crystal; system; theory; remark; result
OH-terminated α-cristobalite SiO2(101) bearing 4.9 single Si–OH groups per square nanometer; "Si atom (in a molecule with no bond to the surface; bonded to N and 3 C) of intact adsorbed SiMe3(NH2), at a coverage of 0.61/nm²"; PBEsol ΔSCF on r²SCAN+rVV10 geometries; not checked against measurements; core-level Si 2p3/2 binding-energy shift (relative to Si bonded to N and 3 C in gaseous SiMe3(NH2)) 0.06 eV
amorphous HfO2 with a surface OH density of 6.7 nm⁻²; Si atom (bonded to O and 3 C) of intact adsorbed SiMe3(OH), at a coverage of 0.84/nm²; PBEsol ΔSCF on r²SCAN+rVV10 geometries; "not checked against measurements; one small patch, and a learned potential made the glass"; core-level Si 2p3/2 binding-energy shift (relative to Si bonded to O and 3 C in gaseous SiMe3(OH)) -0.79 eV
Ru(0001)-(2×2) with 0.25 ML of O in hcp sites; Si atom (bonded to H and 2 N, and to 2 Ru of the surface) of intact adsorbed SiH2(NEt2)2, at a coverage of 0.57/nm²; RPBE ΔSCF on r²SCAN+rVV10 geometries; "not checked against measurements; partly dissociated, with a bond stretched by over 18%; at best metastable, as a reacted form is lower; a bond of the surface opens"; core-level Si 2p3/2 binding-energy shift (relative to Si bonded to 2 H and 2 N in gaseous SiH2(NEt2)2, after adding the adsorbate-free surface's work function) -0.40 eV
hydroxylated α-Al2O3(0001), with 15.3 bridging OH per nm²; "Si atom (in a molecule with no bond to the surface; bonded to O and 3 C) of intact adsorbed SiMe3(OEt), coverage 0.73 per nm²"; HSE06 ΔSCF on r²SCAN+rVV10 geometries; not checked against measurements; core-level Si 2p3/2 binding-energy shift (relative to Si bonded to O and 3 C in gaseous SiMe3(OEt)) -0.53 eV
adsorbate-free Ta(110); Si atom (bonded to N and 3 C) of intact adsorbed SiMe3(NMe2), at a coverage of 0.81/nm²; RPBE ΔSCF on r²SCAN+rVV10 geometries; not checked against measurements; core-level Si 2p3/2 binding-energy shift (relative to Si bonded to N and 3 C in gaseous SiMe3(NMe2), after adding the adsorbate-free surface's work function) 0.19 eV
GaAs(110), with one OH on each top Ga and one H on each top As; "Si atom (in Cl5Si2; bonded to 2 Cl and Si, and to O of the surface) of the adsorbed product of the step O-H* + Si2Cl6 → O-Si(SiCl3)Cl2* + HCl (SiCl3 = trichlorosilyl), coverage 0.74 per nm²"; HSE06 ΔSCF on r²SCAN+rVV10 geometries; "not checked against measurements; the surface is metastable, as it has a lower form; the product may have lower forms"; Si 2p3/2 core-level shift with respect to Si bound to 3 Cl and another Si in gaseous Si2Cl6 -1.88 eV
hydroxylated (010) surface of β-Ga2O3 with OH densities of 5.8 nm⁻² (terminal) and 5.8 nm⁻² (bridging); "Si atom (in C3H9Si; bonded to 3 C, and to O of the surface) of reacted SiMe3Cl (split into C3H9Si (on O) and Cl (on Ga)), at a coverage of 0.73/nm²"; PBEsol ΔSCF on r²SCAN+rVV10 geometries; "not checked against measurements; other products may be lower"; Si 2p3/2 binding energy minus that of Si bonded to 3 C and one Cl in Si(CH3)3Cl gas -0.63 eV
GaN(0001), with OH on three in four of the top Ga atoms and H2O on the rest; "Si atom (in SiH3; bonded to 3 H, and to O of the surface) of the adsorbed product of the step O-H* + SiH3(NiPr2) → O-SiH3* + HNiPr2, coverage 0.95 per nm²"; r²SCAN ΔSCF on r²SCAN+rVV10 geometries; "not checked against measurements; the slab has an unscreened polarization field; the surface is metastable, as it has a lower form; the product may have lower forms"; "Si 2p3/2 core-level shift with respect to gaseous SiH3(NiPr2) (its Si bound to 3 H and N) -0.59 eV; initial-state contribution to the Si 2p3/2 core-level shift relative to Si bonded to 3 H and N in gaseous SiH3(NiPr2) 0.36 eV; screening contribution to the Si 2p3/2 CLS relative to gas-phase SiH3(NiPr2) (Si bonded to 3 H and N) -0.95 eV"
hydroxylated (0001) surface of wurtzite ZnO with 5.6 bridging OH groups per nm²; "Si atom (in SiH3; bonded to 3 H, and to O of the surface) of reacted SiH4 (split into SiH3 (on O) and H (on Zn)), at a coverage of 0.92/nm²"; r²SCAN ΔSCF on r²SCAN+rVV10 geometries; "not checked against measurements; the slab has an unscreened polarization field; other products may be lower"; "silicon 2p3/2 core-electron binding energy shift (ΔCEBE) from Si bonded to 4 H in gaseous SiH4 -3.22 eV; initial-state Si 2p3/2 chemical shift referenced to Si bonded to 4 H atoms in the free SiH4 molecule -1.69 eV; final-state effect on the Si 2p3/2 core-electron binding energy shift from Si bonded to 4 H in gaseous SiH4 -1.53 eV"
bixbyite-phase In2O3(111) after hydroxylation, with 3.4 OH/nm² in bridging positions; "Si atom (in Cl5Si2; bonded to 2 Cl and Si, and to 2 O of the surface) of the adsorbed product of the step O-H* + Si2Cl6 → O-Si(SiCl3)Cl2* + HCl (SiCl3 = trichlorosilyl), at a coverage of 0.56/nm²"; HSE06 ΔSCF on r²SCAN+rVV10 geometries; "not checked against measurements; the product may have lower forms"; Si 2p3/2 core-level shift with respect to Si bound to 3 Cl and another Si in gaseous Si2Cl6 -2.59 eV
adsorbate-free Mo(110); Si atom (bonded to 2 H and 2 N, and to 4 Mo of the surface) of intact adsorbed SiH2(NEt2)2, at a coverage of 0.65/nm²; RPBE ΔSCF on r²SCAN+rVV10 geometries; "not checked against measurements; at best metastable, as a reacted form is lower"; core-level Si 2p3/2 binding-energy shift (relative to Si bonded to 2 H and 2 N in gaseous SiH2(NEt2)2, after adding the adsorbate-free surface's work function) -0.89 eV
(111) surface of TiN with a full NH overlayer where the next nitrogen layer would lie; "Si atom (in SiH3; bonded to 3 H, and to N of the surface) of the adsorbed product of the step N-H* + SiH3(NiPr2) → N-SiH3* + HNiPr2, at a coverage of 1.08/nm²"; PBEsol ΔSCF on r²SCAN+rVV10 geometries; "not checked against measurements; an idealized termination; the product may have lower forms; the hole is probably overscreened in this small cell"; Si 2p3/2 CLS (reference: Si bonded to 3 H and N in SiH3(NiPr2) gas, WF of the adsorbate-free surface added) -2.90 eV